formula & case & functional & remark & segregation energy E$_{seg}$, referenced to the lowest-energy site in bulk W (negative means segregation is favorable) [eV] \\
\hline
interstitial carbon in the asymmetric Σ75 52.2° grain boundary (3 $\bar{4}$ 0)/(2 $\bar{1}$1 10) of body-centred cubic tungsten & ML-potential energy ranking 43 of 135 (1 = lowest energy), solute loading 0.66 atoms per nm² & r²SCAN & not checked against measurements & -1.63 \\